HSE06+D3(BJ) gives Mo3S2Te4 (P3m1) a mean atomic volume of 21 Å^3/atom.